Compound, Symmetry, Case, Method, Remark, Result
tetragonal K2CaCdSb2, No. 115, -, HSE06, -, computed band gap Eg 1.3 eV
trigonal SnZnS2, No. 156, -, PET-MAD-S 1.6 (machine-learned potential), without LO-TO splitting, highest-frequency Γ mode without LO–TO splitting 317 cm^-1
orthorhombic HfTi3, No. 63, -, r2SCAN, -, ρ 7.186 g/cm³; nearest-neighbor distance averaged over all atoms 2.931 Å; cell parameter a 6.026 Å; cell parameter along the b axis 10.41 Å; length of lattice vector c 4.746 Å; average distance from the Hf site to its 12 nearest neighbors 2.984 Å
cubic calcium hexafluoroplumbate(IV) (CaPbF6), No. 225, at 4 GPa, SevenNet-l3i5 (machine-learned potential), -, atomic volume 19 Å^3/atom
tetragonal CaCd2Ag2, No. 139, -, PBEsol, -, min. optical phonon freq. at Γ (imag. as negative) 65.18 cm^-1
rhombohedral MgSc2O4, No. 160, -, DD-RSH-CAM, -, computed Eg (direct) 7.826 eV
Na3VS3Se, R3m, -, HSE06, -, computed band gap Eg 2.9 eV
trigonal Zn2Al2Se3Te2, No. 164, -, LDA (VWN), -, computed band gap Eg 0.5 eV
rhombohedral B3GaAlSb5, No. 160, -, PBEsol, -, min. optical phonon freq. at Γ (imag. as negative) 38.30 cm^-1
rhombohedral Nb2AsP, No. 160, -, r2SCAN, doubtful, intraband plasma frequency ωp (E ∥ c) 6.181 eV; ρλ along the c-axis 6.567 10⁻¹⁶ Ω m²
tetragonal cadmium gallium oxide (CdGa2O4), No. 111, -, SevenNet-0 (machine-learned potential), -, min. optical phonon freq. at Γ (imag. as negative) 86.78 cm^-1
cubic magnesium hexafluorogermanate (MgGeF6), No. 225, on the lattice of MgTiF6, GW (G₀W₀@r2SCAN), -, computed Eg (direct) 10.70 eV